Computed values

hybrid DFT (HSE06) run on bcc gold, Sn(Au), 1 in every 54 substituted finished: energy of substitution = -0.14 eV
r2SCAN+rVV10 run on rock-salt GaN [Fm-3m], Ir substituting for Ga, 1 in 27 finished: energy of substitution = 2.49 eV
DFT (r2SCAN) run on trigonal Sc₃PtAu₂In₃ [P31m, #157], Zn(In), 1 in every 9 substituted finished: energy of substitution = 0.38 eV
DFT (r2SCAN) run on monoclinic Nb6C5 [C2/m], In substituting for Nb (site 1 of 2), 1 in 18 finished: energy of substitution = 4.52 eV
N12 run on monoclinic Nb₃S [C2, #5], N(S), 1 in every 8 substituted (remark: doubtful: it includes the strain energy of another functional's geometry) finished: energy of substitution = 1.80 eV
DFT-PBEsol run on monoclinic Hg₂Zn₂SeTe₃ [Pm, #6], I(Se) (site 1 of 2), 1 in every 4 substituted finished: energy of substitution = 0.45 eV
DFT-PBEsol run on monoclinic In₃Al₂P₃Sb₂ [Cm, #8], Ge(P) (site 3 of 3), 1 in every 9 substituted finished: energy of substitution = 1.26 eV
DFT (r2SCAN) run on rhombohedral NaScIn₂Cl₆ [R3, #146], Hg(In) (site 2 of 2), 1 in every 8 substituted finished: energy of substitution = 1.68 eV